When the (B_Si + C_N) complex in β-trisilicon tetranitride (charge +1, spin 1/2, on the N site with 3 Si at a mean 1.73 Å, about C1 symmetry, nucleus: N with 3 Si at 1.73 to 1.74 Å, 2.77 Å from the atom with the most spin) is calculated with r²SCAN on HSE06 geometries (remark: in a test radical the isotropic part was over 25% off the all-electron value), the isotropic ¹⁴N hyperfine coupling a is 10.3 MHz and the axial ¹⁴N hyperfine coupling b (A∥ = a + 2b) is 2.55 MHz. We ran DFT (r2SCAN) on Pt on Rh's site in Rh (Fm-3m) (remark: the same calculation in PBEsol missed its lab check) and found that its isotropic principal value of the elastic dipole (positive if it expands the crystal) is 2.7 eV. When the gas-phase reaction Hf(CH3)2Cp2 + Si(OH)(OSiH3)3 → Hf(CH3)Cp2(OH) + Si(CH3)(OSiH3)3 (second reactant: a molecular model of a lone silanol; surface modeled: silica) is calculated with transition-state theory with Eckart tunneling on PBE0-D3(BJ)//ωB97X-D3(BJ) (remark: not checked against measurements), the log10 of the rate constant in cm³ molecule⁻¹ s⁻¹ (100 °C, high-pressure limit) is -27.6, the log10 of the rate constant in cm³ molecule⁻¹ s⁻¹ (200 °C, high-pressure limit) is -25.8, the log10 of the rate constant in cm³ molecule⁻¹ s⁻¹ (300 °C, high-pressure limit) is -24.7 and the log10 of the rate constant in cm³ molecule⁻¹ s⁻¹ (400 °C, high-pressure limit) is -23.8. We ran r²SCAN+rVV10 on initially bare Ru(0001), after adsorbing 11.9 Br per nm² (0.76 nm² cell) (remark: a rebuilt layer, which a real surface needn't reach; from a provisional projection) and found that its mean Br-Ru ICOHP (added Br bonded to 2 Ru, with at least one of those over 0.6 Å above it) is -2.48 eV and its mean Br-Ru bond order ICOBI (added Br bonded to 2 Ru, with at least one of those over 0.6 Å above it) is 0.42. When indium and tantalum co-doped tetragonal-phase HfO2 (P42/nmc), at 12.5% and 12.5% of cation sites, respectively (zero external stress, random alloy modelled by one Hf24In4Ta4O64 SQS) is calculated with DFT (LDA) (remark: not checked against measurements; the tetragonal cell is distorted, and is tetragonal only on average), the shortest edge of the pseudocubic cell is 5.017 Å, the middle edge of the pseudocubic cell is 5.017 Å and the longest edge of the pseudocubic cell is 5.162 Å. When Mo at the Σ3 (111)[1-10] symmetric tilt grain boundary in fcc Cu (substituting for Cu 2.1 Å from the boundary plane, one solute atom per 0.66 nm²) is calculated with DFT (r2SCAN) (remark: this method missed its lab check), the segregation energy from a substitutional site in bulk Cu (negative if bound) is -0.02 eV. When a free-standing fluorite-type CeO2 (Fm-3m) nanosheet with (110) faces and 8 cation layers (surface loading of 1 NH3 for every 42 Å² of each face) is calculated with r²SCAN+rVV10 (remark: not checked against measurements), the surface energy (mean of both faces, relative to the crystal and free NH3 at 0 K) is 1.1 J/m2, the energy relative to the bulk cubic (fluorite, Fm-3m) phase and free NH3 at 0 K is 356.2 meV per cation and the energy change from the bare film (per NH3 taken up, negative if favorable) is -0.880 eV. We ran HSE06 on r²SCAN geometries on an In atom (bonded to 6 O; 2.70 Å from the defect) at an O vacancy holding two H (charge +2; as one H on metal and a hydroxyl; the missing O was bonded to 1 In, 1 Ga and 2 Zn; nearest metals Ga at 1.8 Å, Zn at 2.1 Å, In at 2.3 Å, Zn at 2.5 Å and Zn at 3.3 Å) in InGaZnO4 quenched into the amorphous state at 270 K ps⁻¹ (remark: such values missed their lab check, which had only other elements; a learned potential made the glass) and found that its quadrupole coupling C_Q of ¹¹⁵In is 258 MHz. When As on N's site next to interstitial H in wurtzite GaN (P63mc) (charge -1) is calculated with DFT (r2SCAN), the Bader charge of Ga (one atom 0.3 Å from the defect's centre) is 1.44 e, the Bader charge of N (one atom 2.0 Å from the defect's centre) is -1.60 e, the Bader charge of N (mean over 2 atoms 2.1 Å from the defect's centre) is -1.62 e, the Bader charge of Ga (mean over 3 atoms 3.1 Å from the defect's centre) is 1.62 e, the Bader charge of Ga (mean over 3 atoms 3.5 Å from the defect's centre) is 1.40 e and the Bader charge of N (mean over 3 atoms 3.7 Å from the defect's centre) is -1.60 e. When the (Ag_Si + H_i) complex in elemental silicon (charge +1, spin 1/2, about C1 symmetry, nucleus: Si with 3 Si at 2.31 to 2.38 Å and 1 Ag at 2.40 Å, 4.16 Å from the atom with the most spin) is calculated with hybrid DFT (HSE06) (remark: the isotropic part lacks core polarization), the isotropic ²⁹Si hyperfine coupling a is -21.9 MHz and the axial ²⁹Si hyperfine coupling b (A∥ = a + 2b) is -12.3 MHz. We ran PBEsol on rescaled r²SCAN geometries on cubic PtAl (P2_13) (remark: not checked against measurements) and found that its bulk ballistic conductance per area at 300 K (along [010]) is 0.209 ×10¹⁵ S/m². We ran LAK on r²SCAN geometries on a Zn atom (bonded to 4 O at 1.93 to 2.09 Å) in amorphous phase of In-Ga-Zn-O with 5:1:6 cation stoichiometry (melt-quench model no. 1, without defects) (remark: such values missed their lab check; a learned potential made the glass) and found that its quadrupole coupling C_Q of ⁶⁷Zn is 10.8 MHz. When one NH3 molecule in low-density a-SiO2 (lowest-energy interstitial site of one cell, centre 2.16 Å from the nearest pristine host atom, shortest contact with the host N···Si 1.90 Å, static configuration) is calculated with r²SCAN+rVV10 (remark: the glass is a bond-switching model), the harmonic wavenumber of the guest with the glass held still (highest mode) is 3510 cm-1, the harmonic wavenumber of the guest with the glass held still (2nd highest mode) is 3470 cm-1, the harmonic wavenumber of the guest with the glass held still (3rd highest mode) is 3380 cm-1, the harmonic wavenumber of the guest with the glass held still (4th highest mode) is 1630 cm-1, the harmonic wavenumber of the guest with the glass held still (5th highest mode) is 1600 cm-1 and the harmonic wavenumber of the guest with the glass held still (6th highest mode) is 1340 cm-1. We ran r²SCAN+rVV10 on the etch step *Ti + *OH + HCl(g) + H2O(g) → *Ti-Cl + H2O(g) + H2O(g) (HCl turning OH into H2O, with H2O as the proton's relay) on hydroxylated anatase TiO2(001) bearing 4.7 terminal OH groups per nm² (lateral cell area of 1.28 nm²) (remark: the saddle covers only a later part of the step) and found that its Bader charge of the reacting Cl atom at the transition state is -0.69 e. When gas-phase SnH2I fragmenting into SnHI and atomic hydrogen is calculated with B2GP-PLYP-D3(BJ)//ωB97X-D3(BJ) (remark: not checked against measurements), the bond dissociation energy at 0 K is 1.49 eV. When a bilayer heterostructure of H-MoSTe atop WSe2 (stacking sequence AbA BaB, Te-Mo-S with Te at the interface) (stacking listed bottom to top, anions in uppercase, layers strained to a common in-plane lattice constant) is calculated with rev-vdW-DF2 (remark: not checked against measurements), the valence band maximum relative to the vacuum above is -6.160 eV and the conduction band minimum relative to the vacuum above is -5.245 eV. When the gas-phase reaction PH2(OEt) → PH + EtOH is calculated with transition-state theory on CCSD(T)//PBE0-D3(BJ) (remark: not checked against measurements; the products need a change of spin), the log10 of the high-pressure rate constant in s⁻¹ (200 °C) is -15.9, the log10 of the high-pressure rate constant in s⁻¹ (300 °C) is -10.7 and the log10 of the high-pressure rate constant in s⁻¹ (400 °C) is -7.0. We ran DFT (r2SCAN) on Ni on Sr's site in cubic SrTiO3 (Pm-3m) and found that its Bader charge of the Ni atom (defect charge +2) is 1.48 e, its Bader charge of the Ni atom (defect charge +1) is 1.38 e and its Bader charge of the Ni atom (defect charge -1) is 0.76 e. We ran r²SCAN+rVV10 on a free-standing (101) film of 5 cation layers cut from tetragonal (P42/nmc) HfO2 (indexed on a 3.6 × 3.6 × 5.2 Å cell, with 4 × (O replaced by 2 F) on each face per 45 Å² cell) (remark: the same calculation in HSE06 missed its lab check; it may have no barrier to the lower form; only metastable; the k-mesh can miss a band edge) and found that its ionisation energy (from the bulk band edge, mean of both faces) is 9.79 eV. We ran BEEF-vdW on rescaled rev-vdW-DF2 geometries on the CoSi2(110) slab with one Ge atom substituted at the Si site 3.8 Å below its Co/Si-terminated surface (remark: the same calculation in rev-vdW-DF2 missed its lab check on pure metals) and found that its substitution energy (Ge taken from solid Ge, Si returned to solid Si) is 0.74 eV. We ran HSE06 ΔSCF on r²SCAN geometries on the O atom (of those within 4 Å) whose 1s level changes most at an O vacancy holding one H (charge +1) in amorphous phase of In-Ga-Zn-O with 1:3:2 cation stoichiometry (remark: not checked against measurements; a learned potential made the glass) and found that its scatter (1σ) of the core-level O 1s binding-energy shift (over 17 sites) is 0.47 eV. We ran DFT (r2SCAN) on brittle cleavage parallel to the (100) crystallographic plane of cubic nickel monoaluminide (Pm-3m) (interlayer spacing 1.43 Å at the cut, Ni termination on one face and Al on the other) (remark: r2SCAN probably overstates the clean faces' magnetism) and found that its rigid separation energy (at a rigid opening of 0.15 Å) is 0.107 J/m², its rigid separation energy (at a rigid opening of 0.3 Å) is 0.381 J/m², its rigid separation energy (at a rigid opening of 0.45 Å) is 0.752 J/m², its rigid separation energy (at a rigid opening of 0.6 Å) is 1.196 J/m², its rigid separation energy (at a rigid opening of 0.75 Å) is 1.638 J/m² and its rigid separation energy (at a rigid opening of 0.8 Å) is 1.783 J/m². When the point defect Pt_C in cubic titanium(IV) carbide (Fm-3m) (rich conditions defined by equilibrium with the elemental solids or by vacancy formation energies falling to zero, other intermetallic or compound phases disregarded) is calculated with DFT (r2SCAN) (remark: not checked against measurements), the solution energy (Ti-rich, Pt from bulk Pt) is 3.90 eV and the solution energy (C-rich, Pt from bulk Pt) is 4.70 eV. When NH3 on Ge(100)-(2×1) with each dimer atom capped by a single H (undissociated, 0.78 molecules/nm²) is calculated with RPA@PBEsol//r²SCAN+rVV10 (remark: not checked against measurements), the adsorption energy (negative if bound) is -0.20 eV. When Ti substituting for Al at the metastable Σ5 (310)[001] symmetric tilt grain boundary in θ-CuAl2 (replacing aluminum 0.4 Å from the grain-boundary plane, one solute atom for every 0.91 nm²) is calculated with DFT (r2SCAN) (remark: not checked against measurements), the segregation energy from a substitutional site in bulk CuAl2 (negative if bound) is -0.08 eV. When the reaction Ru(tmm)(CO)3 → Ru(tmm)(CO)2* + CO* (and then CO leaves to the gas; Ru(tmm)(CO)3 = tricarbonyl(trimethylenemethane)ruthenium) on disordered RuO2 adlayer on Ru(0001) with surface OH coverage of 3.8 per nm² (model of native RuOx on Ru) (lateral cell area: 1.57 nm²) is calculated with r²SCAN+rVV10 (remark: this method missed its lab check on barriers; includes a change of the surface's moments; one patch of a glass that a learned potential made; the adsorbed molecule has a nearly broken bond), the activation barrier (from the adsorbed state) is 1.37 eV. We ran HISS on a single N-for-O substitution in an amorphous oxide with cation composition In:Ga:Zn = 3:1:2 (averaged across sites) (remark: a learned potential made the glass; not checked against measurements, and a related check on crystals missed) and found that its transition level below conduction band (+1/-1) is 0.95 eV and its transition level above valence band (+1/-1) is 2.13 eV. When Ti3O (P-31c) is calculated with r²SCAN+rVV10//rev-vdW-DF2 (remark: not checked against measurements), the formation energy is -1.6 eV/atom. When an O atom (bonded to 4 Zn; 2.98 Å from the defect) at interstitial H (charge +1; as a hydroxyl; nearest metals Zn at 2.3 Å, In at 2.5 Å, Zn at 2.7 Å, Zn at 2.7 Å and Zn at 2.8 Å) in amorphous In-Zn oxide (In:Zn = 1:3) is calculated with LAK on r²SCAN geometries (remark: such values missed their lab check; a learned potential made the glass; includes a lasting rearrangement of the glass), the quadrupole coupling C_Q of ¹⁷O is -1.80 MHz. We ran DFT (r2SCAN) on the point defect Cl_Si in orthorhombic Rh2Si (Pnma) and found that its relaxation volume (192-site supercell) is 4.6 Å³, its distance from the defect atom to the nearest Rh atom is 2.33 Å, its displacement of the Cl defect atom from the center of its site is 0.07 Å and its Bader charge of the Cl defect atom is -0.45 e. We ran r²SCAN+rVV10 on one xenon atom on defect-free free-standing hexagonal bilayer SiO2 (at the transition state for permeation) (remark: within the noise) and found that its imaginary wavenumber along the path with the sheet held still is 72 cm-1. When O on S's site in 3R-MoS2 (R3m) (on the 3a site with 3 Mo neighbours at a mean 2.40 Å) is calculated with DD-RSH-CAM, the distance from the O atom to its nearest neighbour, Mo (charge 0) is 2.05 Å and the displacement of the O atom from the lattice site (charge 0) is 0.52 Å.